{"formula": "Hf2N3Nb", "sg": "P6_3/mmc", "xc": "r2SCAN", "theoretical band gap [eV]": 0.0}
{"formula": "AcAlN2", "sg": "P2_1/c", "xc": "r2SCAN", "theoretical band gap [eV]": 3.0}
{"formula": "CuNb3PS4", "sg": "Pmm2", "xc": "r2SCAN", "theoretical band gap [eV]": 0.0}
{"formula": "CeILaSi", "sg": "P3m1", "xc": "r2SCAN", "theoretical band gap [eV]": 0.0}
{"formula": "spinel In2MgO4", "sg": "Fd-3m", "xc": "HSE06", "theoretical band gap [eV]": 3.5}
{"formula": "Li2SnCl6", "sg": "P-31m", "xc": "TASK", "theoretical band gap [eV]": 4.1}
{"formula": "AlGa15H16O32", "sg": "Pm", "xc": "HSE06", "theoretical band gap [eV]": 5.6}
{"formula": "BaSc2Se4", "sg": "Pnma", "xc": "an optimally tuned hybrid with spin-orbit coupling", "theoretical band gap [eV]": 2.1}
{"formula": "AlCNTh", "sg": "Cmcm", "xc": "HSE06", "theoretical band gap [eV]": 0.0}
{"formula": "Pb2Y", "sg": "Cmcm", "xc": "PBE", "theoretical band gap [eV]": 0.0}
{"formula": "β-Mg2O7P2", "xc": "DD-r2SCANH", "theoretical band gap [eV]": 9.9}
{"formula": "Cu3Se2Tl", "sg": "C2/m", "xc": "HSE06", "theoretical band gap [eV]": 0.9}
{"formula": "Cu3PS2Se2", "sg": "Pmn2_1", "xc": "HSE06", "theoretical band gap [eV]": 1.6}
{"formula": "BiO4Y", "sg": "C2/c", "xc": "HSE06", "theoretical band gap [eV]": 2.2}
{"formula": "AlAsSeZn", "sg": "R3m", "xc": "DD-RSH-CAM with spin-orbit coupling", "theoretical band gap [eV]": 2.8}
{"formula": "AcGe2Pt3", "sg": "P6/mmm", "xc": "PBE", "theoretical band gap [eV]": 0.0}
{"formula": "MgPoO3", "sg": "Pnma", "xc": "r2SCAN", "theoretical band gap [eV]": 3.6}
{"formula": "2H-CuO2Y", "sg": "P6_3/mmc", "measured": "CuO2Y (phase not stated): optical gap 3.5 eV", "xc": "r2SCAN", "theoretical band gap [eV]": 3.0}
{"formula": "Ru2AuAl3", "sg": "P4/mmm", "xc": "r2SCAN", "theoretical band gap [eV]": 0.0}
{"formula": "S2SnSr", "sg": "P2_1/c", "xc": "HSE06", "theoretical band gap [eV]": 2.0}
{"formula": "Nb12Os4O", "sg": "R32", "case": "no spin", "xc": "r2SCAN", "theoretical band gap [eV]": 0.0}
{"formula": "Br3Pb", "sg": "P2_1/c", "xc": "HSE06", "theoretical band gap [eV]": 2.6}
{"formula": "LiMoNaO4", "sg": "P4_122", "xc": "DD-r2SCANH with spin-orbit coupling", "theoretical band gap [eV]": 7.5}
{"formula": "NaAlTe2", "sg": "I-42d", "xc": "HSE06", "theoretical band gap [eV]": 3.1}